Calculated properties

a learned potential, on a structure that the potential relaxed and DFT didn't run on BiPtO2 [P21/m] finished: volume after relaxation with a machine-learning interatomic potential instead of DFT = 15.33 Å³ per atom, MLIP formation energy (MLIP-relaxed structure, no DFT relaxation) = -0.600 eV atom⁻¹, energy relative to competing phases from a machine-learning potential, on a geometry optimized with the potential but not with DFT = 272 meV per atom
a learned potential, on a structure that the potential relaxed and DFT didn't run on BiAlTe3 (bismuth aluminum telluride) [Pnma] finished: volume after relaxation with a machine-learning interatomic potential instead of DFT = 32.95 Å³ per atom, MLIP formation energy (MLIP-relaxed structure, no DFT relaxation) = -0.319 eV atom⁻¹, energy relative to competing phases from a machine-learning potential, on a geometry optimized with the potential but not with DFT = 62 meV per atom